Simulation summary

Calculations on Li4O3 (R3m) with r2SCAN yield a magnitude of the spin polarization at the Fermi level of 22 %.